r²SCAN+U run on orthorhombic CaMo2O4 in Pmmn, at 300 K finished: frequency at 50% cumulative lattice thermal conductivity = 74 cm^-1, frequency at 90% cumulative lattice thermal conductivity = 161 cm^-1
r²SCAN+U run on monoclinic SrFe2(SO3)4 in P2/m, at 600 K finished: frequency at 50% cumulative lattice thermal conductivity = 57 cm^-1, frequency at 90% cumulative lattice thermal conductivity = 216 cm^-1
DFT-r2SCAN run on GeRuS in Pmn21, at 300 K finished: frequency at 50% cumulative lattice thermal conductivity = 90 cm^-1, frequency at 90% cumulative lattice thermal conductivity = 177 cm^-1
DFT-r2SCAN run on chalcopyrite AgGaS2 in I-42d, at 300 K finished: frequency at 50% cumulative lattice thermal conductivity = 32 cm^-1, frequency at 90% cumulative lattice thermal conductivity = 117 cm^-1
DFT-r2SCAN run on K2SbB3O8 in P21/c, at 600 K finished: frequency at 50% cumulative lattice thermal conductivity = 61 cm^-1, frequency at 90% cumulative lattice thermal conductivity = 416 cm^-1
r²SCAN+rVV10 run on rhombohedral KSmS2 in R-3m, at 600 K finished: frequency at 50% cumulative lattice thermal conductivity = 65 cm^-1, frequency at 90% cumulative lattice thermal conductivity = 125 cm^-1
DFT-r2SCAN run on monoclinic KBiP2S6 in P2_1, at 300 K finished: frequency at 50% cumulative lattice thermal conductivity = 23 cm^-1, frequency at 90% cumulative lattice thermal conductivity = 58 cm^-1
DFT-r2SCAN run on tetragonal La2Mn2O3Se2 in I4/mmm, at 300 K finished: frequency at 50% cumulative lattice thermal conductivity = 89 cm^-1, frequency at 90% cumulative lattice thermal conductivity = 357 cm^-1